1. one Cd atom on free-standing monolayer InSe with one Se vacancy in the upper face, where it lands from below: r2SCAN+rVV10 (remark: this method missed its lab check) out-of-plane position relative to the sheet center plane -5.39 Å